According to RPA+ on r2SCAN's orbitals, diffusion of the Ge_Al-V_Al complex in θ-alumina (-2 charge state) (remark: this method missed its lab check) has a diffusion barrier along [0 1 0] of 3.07 eV.
According to r2SCAN, diffusion of the Hf_Zr-V_Zr complex in monoclinic zirconia (-4 charge state) (remark: this method missed its lab check) has a diffusion barrier along [0 0 1] of 2.81 eV.